Calculated properties

formula, space group, case, functional, computed bandgap energy [eV]
Nb2Ru, I4/mcm, on the lattice of Nb2Fe, HSE06, 0.00